Computed values

chalcopyrite copper indium ditelluride by r2SCAN meta-GGA -> bulk modulus 49 GPa [experimental value: bulk modulus = 36 GPa (chalcopyrite)]
Sr2IrGe (R3m) by HSE06 hybrid DFT -> bulk modulus 26 GPa
Zr2TiS4Se2 (P3m1) by PET-MAD-S 1.6+D3(BJ) (machine-learned potential) -> bulk modulus 34 GPa
Mg8Pt4Pd2ZnCu (P2/m) by PET-MAD-S 1.6 (machine-learned potential) -> bulk modulus 95 GPa
Ca4Pd3PtZn2 (C2) by PET-OMat-S (machine-learned potential) -> bulk modulus 62 GPa
Co2CuAl3 (P3m1) by SevenNet-0 (machine-learned potential) -> bulk modulus 114 GPa
Cd2Hg3S3Se2 (Imm2) by PET-OMAD-S (machine-learned potential) -> bulk modulus 55 GPa
SrLa2Se2F4 (I4/mmm) by SevenNet-0+D3(BJ) (machine-learned potential) -> bulk modulus 64 GPa
GeSnTe2 (P4/mmm) by DFT (PBEsol) -> bulk modulus 51 GPa
Nb2Ti4Mo3 (P-3m1) by SevenNet-0 (machine-learned potential) (remark: doubtful: it relaxed to a cell whose proportions differ from the given one's by over 8%) -> bulk modulus 175 GPa
Ru2CoSi (F-43m) by HSEsol (remark: doubtful: the cell is unstable against strain in DFT) -> bulk modulus 240 GPa
C6H2B2F2Se4 (P-1) by PET-MAD-S 1.6+D3(BJ) (machine-learned potential) -> bulk modulus 10 GPa
Fe3As (Pm-3m) by HSE06 hybrid DFT -> bulk modulus 139 GPa
VAu3 (Pm-3m), on the lattice of VRh3 by r2SCAN meta-GGA -> bulk modulus 460 GPa
Hg3Zn3SeTe5 (P3m1) by Stillinger-Weber (force field) -> bulk modulus 49 GPa
Zr3PtNiZnAl3 (P-6) by DFT (PBEsol) -> bulk modulus 143 GPa
PtMn7 (P-6m2) by SevenNet-0 (machine-learned potential) -> bulk modulus 302 GPa
Fe4CoSn2 (R-3m) by MACE-MPA-0 (machine-learned potential) -> bulk modulus 142 GPa
AgZn2GaS4 (Ama2) by MACE-MPA-0 (machine-learned potential) -> bulk modulus 62 GPa
Cu7In (Fm-3m) by HSE06 hybrid DFT -> bulk modulus 115 GPa
Mg4Sn3GeSb8 (P1) by PET-MAD-S 1.6 (machine-learned potential) -> bulk modulus 39 GPa
CaAl2SnO6 (P-3m1) by rev-vdW-DF2 -> bulk modulus 160 GPa
MnPdNi6 (P-6m2) by PET-OMat-S (machine-learned potential) -> bulk modulus 183 GPa
Sr4AuHg3 (Pmm2) by SevenNet-0 (machine-learned potential) -> bulk modulus 29 GPa
RnF3 (P21/c) by rVV10 -> bulk modulus 19 GPa
KBaSb (F-43m) by SOGGA -> bulk modulus 21 GPa
HfCdMg2 (P4/mmm) by DFT (PBEsol) -> bulk modulus 71 GPa
FePd3Au (Cmcm) by MACE-MPA-0 (machine-learned potential) -> bulk modulus 160 GPa
Mn2FeZnC (P4/mmm) by DFT (PBEsol) -> bulk modulus 161 GPa
MgSc2SiS6 (R-3) by HSE06 hybrid DFT -> bulk modulus 71 GPa
In3Ga3Al4P6As4 (Cm) by PET-OMat-S (machine-learned potential) -> bulk modulus 66 GPa
Zn2Si2P3Sb (C2), on the lattice of Zn2Si2As3Sb by SevenNet-0 (machine-learned potential) -> bulk modulus 43 GPa